the exit-channel complex of the protolysis Pt(NH₂)F₅(g) + NH₃(g) → Pt(NH₂)₂F₄(g) + HF(g) (in the S = 1 spin state) was studied in ωB97X-D3(BJ), where its Pt–F separation for the bond that undergoes scission in the reaction equals 3.26 Å, its Pt-F MBO (bond broken on reaction) equals 0.00, its H–N separation for the bond that undergoes scission in the reaction equals 2.71 Å, its H-N MBO (bond broken on reaction) equals 0.00, its distance between the Pt and N atoms that become bonded in the reaction equals 1.94 Å and its Pt–N Mayer BO (bond made in the reaction) equals 0.93.
the gas-phase reaction of PtF₆ with (CH₃)₃CNH₂ to form Pt((CH₃)₃CNH)F₅ by proton transfer and HF elimination was studied in ωB97X-D3(BJ), where its r(Pt–F) of the reacting bond in the first reactant equals 1.82 Å, its MBO of the reacting Pt–F bond in reactant 1 equals 0.93, its Hirshfeld stockholder charge of the first reactant's platinum atom equals 1.05 e, its H–N bond length (reacting bond, second reactant) equals 1.02 Å and its Mayer bond order of the reacting H-N bond in the second reactant equals 0.99.